Computed values

At the LDA on PBEsol geometries level, randomly placed B atoms on N sites in NTi (Fm-3m) (N-site fraction 24%, overall site fraction 12.0/100) shows a Fermi-level DOS per atom of 0.36 states/(eV atom). At the r2SCAN on PBEsol geometries level, randomly placed Zn atoms on Al sites in Al (Fm-3m) (c = 5.8/100 per lattice site) shows a Fermi-level DOS per atom of 0.36 states/(eV atom). At the PBEsol + non-self-consistent spin-orbit coupling on rescaled r2SCAN geometries level, a free-standing 1.08 nm thick (0001) film of Os (P63/mmc) (5 atomic layers thick, top surface covered by an ordered chlorine overlayer at 7.7 atoms nm⁻²) shows an electronic density of states D(EF) per atom of the conducting material of 1.12 states/(eV atom). According to r2SCAN meta-GGA, a free-standing 0.71 nm thick (0001) film of CW (P-6m2) (thickness 5 atomic layers, two W-terminated surfaces, plus an ordered top-side H adlayer, areal density 6.8 at./nm²) has an electronic density of states D(EF) per atom of the conducting material of 0.414 states/(eV atom). At the PBEsol + non-self-consistent spin-orbit coupling on rescaled r2SCAN geometries level, a free-standing 0.87 nm thick (110) film of Ru2Al3 (I4/mmm) (4 atomic layers) shows a Fermi-level DOS per atom of 0.459 states/(eV atom). According to RPBE on rescaled r2SCAN geometries, a free-standing 0.66 nm thick (100) film of NTa (Fm-3m) (3-layer slab) has a Fermi-level DOS per atom of 0.931 states/(eV atom). According to PBEsol + non-self-consistent spin-orbit coupling on rescaled r2SCAN geometries, a free-standing 1.17 nm thick (10-10) film of Al3Pd2 (P-3m1) (10-layer slab, Al-terminated on both sides) has a Fermi-level DOS per atom of 0.250 states/(eV atom). According to LDA on PBEsol geometries, amorphous Ti36Al24N40 (melt-quenched) (remark: a learned potential made the glass) has a g(EF) of 0.44 states/(eV atom). According to PBEsol + non-self-consistent spin-orbit coupling on rescaled r2SCAN geometries, a free-standing 2.95 nm thick (110) film of Si2W (I4/mmm) (13-layer slab) has a Fermi-level DOS per atom of 0.257 states/(eV atom). According to DFT (PBEsol), randomly placed Ag atoms on Al sites in NiAl (Pm-3m) (6.1 per 100 lattice sites, or 12% of the Al sites) has a Fermi-level DOS per atom of 0.47 states/(eV atom). At the RPBE on rescaled r2SCAN geometries level, a free-standing 0.74 nm thick (010) film of Ni2Si (Pnma) (4-layer slab) shows a Fermi-level DOS per atom of 0.783 states/(eV atom). At the DFT (PBEsol) level, a free-standing 2.94 nm thick (100) film of Ni (Fm-3m) (17-layer slab) shows a Fermi-level DOS per atom of 1.69 states/(eV atom). According to RPBE on rescaled r2SCAN geometries, a free-standing 0.58 nm diameter [10-10] nanowire of NbSi2 (P6222) (15 atoms/cell, cell formula Nb5Si10) (remark: partly reconstructed from the ideal cut) has a Fermi-level DOS per atom of 0.512 states/(eV atom). According to LDA on PBEsol geometries, the amorphous phase of Mo36Si24N40 (structure obtained by quenching the liquid) (remark: a learned potential made the glass) has a g(EF) of 0.38 states/(eV atom). At the r2SCAN on PBEsol geometries level, randomly placed Ar atoms on Al sites in CuAl2 (I4/mcm) (6.2 per 100 lattice sites, or 9% of the Al sites) (remark: the lattice partly rebuilt itself on relaxing; a cell changed shape, which a film might not allow; not fully relaxed) shows a Fermi-level DOS per atom of 0.30 states/(eV atom). At the r2SCAN on PBEsol geometries level, amorphous Ru36Al54N10 (melt-quenched) (remark: a learned potential made the glass) shows a g(EF) of 0.41 states/(eV atom). According to LDA on PBEsol geometries, the amorphous phase of Mo60Si15C25 (structure obtained by quenching the liquid) (remark: some light atoms bonded to each other; a learned potential made the glass) has a g(EF) of 0.55 states/(eV atom). At the LDA on PBEsol geometries level, amorphous Ti60Al15O25 (melt-quenched) (remark: a learned potential made the glass) shows a g(EF) of 0.79 states/(eV atom). According to LDA on PBEsol geometries, randomly placed Ni atoms on Si sites in Ni3Si (Pm-3m) (23% of Si sites or 5.8 defects per 100 total sites, initial magnetic moments parallel) has a Fermi-level DOS per atom of 1.3 states/(eV atom). According to LDA on PBEsol geometries, the amorphous phase of Ti48Al12C40 (structure obtained by quenching the liquid) (remark: some light atoms bonded to each other; a learned potential made the glass) has a g(EF) of 0.53 states/(eV atom). At the r2SCAN meta-GGA level, a free-standing 0.63 nm diameter [100] nanowire of SiTa2 (I4/mcm) (12 atoms/cell, cell formula Ta8Si4) (remark: magnetic here, unlike the bulk, perhaps spuriously) shows a Fermi-level DOS per atom of 0.350 states/(eV atom). According to DFT (PBEsol), randomly placed V atoms on W sites in W (Im-3m) (25.0 per 100 lattice sites) has a Fermi-level DOS per atom of 0.41 states/(eV atom). According to r2SCAN on PBEsol geometries, randomly placed Sb atoms on Ru sites in Ru (P63/mmc) (c = 12.0/100 per lattice site) has a Fermi-level DOS per atom of 0.80 states/(eV atom). At the RPBE on rescaled r2SCAN geometries level, a free-standing 1.48 nm thick (110) film of AlOs (Pm-3m) (7-layer slab) shows a Fermi-level DOS per atom of 0.863 states/(eV atom).